First-principles data

| Compound | Space group | Method | Result |
|---|---|---|---|
| Au2MnAl | P4/mmm | DFT (r2SCAN) | cell volume per atom 16.2 A^3/atom |
| VCrH4 | P4/mmm | DFT (r2SCAN) | net magnetization 0.00 Bohr magnetons per atom |
| Mn₂Ge₃O₈ | #194 | r2SCAN+U+rVV10 | ferromagnetic stabilization energy relative to the lowest competing magnetic order -3.2 meV per magnetic atom |
| FeLu₂P₂ | #224 | DFT (PBE) | net magnetization 0.40 Bohr magnetons per atom |